{"compound": "Sc2CoAl4Ge2", "space_group": "I4/mmm", "method": "r2SCAN meta-GGA", "mean atoms-in-molecules (AIM) basin volume for Sc [Å³]": 11.9, "mean atoms-in-molecules (AIM) basin volume for Co [Å³]": 32.4, "mean atoms-in-molecules (AIM) basin volume for Al [Å³]": 8.5, "mean atoms-in-molecules (AIM) basin volume for Ge [Å³]": 30.4}
{"compound": "RuPdGaAl", "space_group": "Pmmm", "method": "r2SCAN meta-GGA", "mean atoms-in-molecules (AIM) basin volume for Ru [Å³]": 19.6, "mean atoms-in-molecules (AIM) basin volume for Pd [Å³]": 18.3, "mean atoms-in-molecules (AIM) basin volume for Ga [Å³]": 11.3, "mean atoms-in-molecules (AIM) basin volume for Al [Å³]": 5.6}
{"compound": "Ti3Zn3O", "space_group": "Fd-3m", "method": "r2SCAN meta-GGA", "mean atoms-in-molecules (AIM) basin volume for Ti [Å³]": 11.5, "mean atoms-in-molecules (AIM) basin volume for Zn [Å³]": 16.0, "mean atoms-in-molecules (AIM) basin volume for O [Å³]": 10.1}
{"compound": "VMnRuAl", "space_group": "P4mm", "method": "r2SCAN meta-GGA", "mean atoms-in-molecules (AIM) basin volume for V [Å³]": 10.5, "mean atoms-in-molecules (AIM) basin volume for Mn [Å³]": 14.5, "mean atoms-in-molecules (AIM) basin volume for Ru [Å³]": 21.4, "mean atoms-in-molecules (AIM) basin volume for Al [Å³]": 7.7}
{"compound": "Mg3Ni2CuIn3", "space_group": "P-62m", "method": "r2SCAN meta-GGA", "mean atoms-in-molecules (AIM) basin volume for Mg [Å³]": 6.0, "mean atoms-in-molecules (AIM) basin volume for Ni [Å³]": 18.9, "mean atoms-in-molecules (AIM) basin volume for Cu [Å³]": 24.4, "mean atoms-in-molecules (AIM) basin volume for In [Å³]": 24.1}
{"compound": "SnP2O6", "space_group": "C2221", "method": "r2SCAN meta-GGA", "mean atoms-in-molecules (AIM) basin volume for Sn [Å³]": 26.1, "mean atoms-in-molecules (AIM) basin volume for P [Å³]": 2.9, "mean atoms-in-molecules (AIM) basin volume for O [Å³]": 17.1}
{"compound": "YSc5Ni6", "space_group": "Cmmm", "method": "r2SCAN meta-GGA", "mean atoms-in-molecules (AIM) basin volume for Y [Å³]": 14.8, "mean atoms-in-molecules (AIM) basin volume for Sc [Å³]": 11.0, "mean atoms-in-molecules (AIM) basin volume for Ni [Å³]": 20.7}
{"compound": "Ti4NbCo", "space_group": "C2/m", "method": "r2SCAN meta-GGA", "mean atoms-in-molecules (AIM) basin volume for Ti [Å³]": 13.1, "mean atoms-in-molecules (AIM) basin volume for Nb [Å³]": 22.9, "mean atoms-in-molecules (AIM) basin volume for Co [Å³]": 20.7}
{"compound": "L21 Ni2VGa", "method": "r2SCAN meta-GGA", "mean atoms-in-molecules (AIM) basin volume for Ni [Å³]": 12.6, "mean atoms-in-molecules (AIM) basin volume for V [Å³]": 9.7, "mean atoms-in-molecules (AIM) basin volume for Ga [Å³]": 12.4}
{"compound": "MgPd5", "space_group": "Cmmm", "method": "r2SCAN meta-GGA", "mean atoms-in-molecules (AIM) basin volume for Mg [Å³]": 5.3, "mean atoms-in-molecules (AIM) basin volume for Pd [Å³]": 17.0}
{"compound": "Ca2PdAg3", "space_group": "Cm", "method": "r2SCAN meta-GGA", "mean atoms-in-molecules (AIM) basin volume for Ca [Å³]": 14.6, "mean atoms-in-molecules (AIM) basin volume for Pd [Å³]": 26.9, "mean atoms-in-molecules (AIM) basin volume for Ag [Å³]": 25.7}
{"compound": "Hf3Au4Si2", "space_group": "P-62m", "method": "r2SCAN meta-GGA", "mean atoms-in-molecules (AIM) basin volume for Hf [Å³]": 14.1, "mean atoms-in-molecules (AIM) basin volume for Au [Å³]": 21.1, "mean atoms-in-molecules (AIM) basin volume for Si [Å³]": 16.4}
{"compound": "tetragonal CsAuI3 perovskite", "method": "r2SCAN+rVV10", "mean atoms-in-molecules (AIM) basin volume for Cs [Å³]": 41.7, "mean atoms-in-molecules (AIM) basin volume for Au [Å³]": 23.1, "mean atoms-in-molecules (AIM) basin volume for I [Å³]": 45.9}
{"compound": "CaFe2Al2B", "space_group": "P4/mmm", "method": "r2SCAN meta-GGA", "mean atoms-in-molecules (AIM) basin volume for Ca [Å³]": 13.4, "mean atoms-in-molecules (AIM) basin volume for Fe [Å³]": 17.7, "mean atoms-in-molecules (AIM) basin volume for Al [Å³]": 15.1, "mean atoms-in-molecules (AIM) basin volume for B [Å³]": 11.6}
{"compound": "Co2Ni8Pd", "space_group": "C2/m", "method": "r2SCAN meta-GGA", "mean atoms-in-molecules (AIM) basin volume for Co [Å³]": 10.4, "mean atoms-in-molecules (AIM) basin volume for Ni [Å³]": 10.7, "mean atoms-in-molecules (AIM) basin volume for Pd [Å³]": 14.5}
{"compound": "C4H12F3FeN2O4S", "space_group": "P-1", "method": "r2SCAN+rVV10", "mean atoms-in-molecules (AIM) basin volume for F [Å³]": 13.8}
{"compound": "LaRu2Al3", "space_group": "Cmcm", "method": "r2SCAN meta-GGA", "mean atoms-in-molecules (AIM) basin volume for La [Å³]": 23.2, "mean atoms-in-molecules (AIM) basin volume for Ru [Å³]": 28.8, "mean atoms-in-molecules (AIM) basin volume for Al [Å³]": 10.2}
{"compound": "Sr2GaGeSe5", "space_group": "Cmc21", "method": "r2SCAN+rVV10", "mean atoms-in-molecules (AIM) basin volume for Sr [Å³]": 19.0, "mean atoms-in-molecules (AIM) basin volume for Ga [Å³]": 14.2, "mean atoms-in-molecules (AIM) basin volume for Ge [Å³]": 16.7, "mean atoms-in-molecules (AIM) basin volume for Se [Å³]": 32.1}
{"compound": "TiTa2Ir", "space_group": "Ama2", "method": "r2SCAN meta-GGA", "mean atoms-in-molecules (AIM) basin volume for Ti [Å³]": 10.1, "mean atoms-in-molecules (AIM) basin volume for Ta [Å³]": 15.7, "mean atoms-in-molecules (AIM) basin volume for Ir [Å³]": 24.3}
{"compound": "Ba2ScBi2", "space_group": "Ibam", "method": "r2SCAN+rVV10", "mean atoms-in-molecules (AIM) basin volume for Ba [Å³]": 32.9, "mean atoms-in-molecules (AIM) basin volume for Sc [Å³]": 15.1, "mean atoms-in-molecules (AIM) basin volume for Bi [Å³]": 59.2}
{"compound": "MnAlBr6", "space_group": "C2/m", "method": "r2SCAN+U+rVV10", "mean atoms-in-molecules (AIM) basin volume for Mn [Å³]": 10.6, "mean atoms-in-molecules (AIM) basin volume for Al [Å³]": 4.9, "mean atoms-in-molecules (AIM) basin volume for Br [Å³]": 35.3}
{"compound": "C11H22N2S4", "space_group": "P2_1", "method": "r2SCAN+rVV10", "mean atoms-in-molecules (AIM) basin volume for C [Å³]": 8.9, "mean atoms-in-molecules (AIM) basin volume for H [Å³]": 6.4, "mean atoms-in-molecules (AIM) basin volume for N [Å³]": 10.6, "mean atoms-in-molecules (AIM) basin volume for S [Å³]": 28.0}
{"compound": "Ti2Ni3Pt4", "space_group": "C2/m", "method": "r2SCAN meta-GGA", "mean atoms-in-molecules (AIM) basin volume for Ti [Å³]": 8.8, "mean atoms-in-molecules (AIM) basin volume for Ni [Å³]": 11.4, "mean atoms-in-molecules (AIM) basin volume for Pt [Å³]": 17.8}
{"compound": "Y6Pd2N", "space_group": "P2_1/c", "method": "r2SCAN meta-GGA", "mean atoms-in-molecules (AIM) basin volume for Y [Å³]": 19.7, "mean atoms-in-molecules (AIM) basin volume for Pd [Å³]": 39.3, "mean atoms-in-molecules (AIM) basin volume for N [Å³]": 16.4}